{"compound": "hafnium diboride (HfB2)", "space_group": "P6/mmm", "system": "Sn_Hf defect", "method": "r2SCAN", "remark": "not checked against measurements; may not be converged with the cell's size", "defect formation energy of dissolved Sn, chemical potentials fixed by bulk Sn and bulk Hf [eV]": 7.28}
{"compound": "zinc-blende SiGe", "system": "Ag_Si defect, an ordered alloy, charge 0, spin 1/2, about Cs symmetry, nucleus: Ge with 3 Si at 2.38 to 2.40 Å and 1 Ag at 2.54 Å, with the most spin, mean of 2 alike", "method": "HSE06", "remark": "not the lowest state that a search found; not HSE06's ground state; may be spin-contaminated; sensitive to the k-mesh", "spin-up minus spin-down electron count in the atom's Voronoi cell [electrons]": 0.242, "net s-electron spin within the atom's projector augmented-wave sphere [electrons]": 0.016, "integrated p spin density inside the atomic PAW sphere [electrons]": 0.131, "atomic d spin population ρd (PAW sphere) [electrons]": 0.001}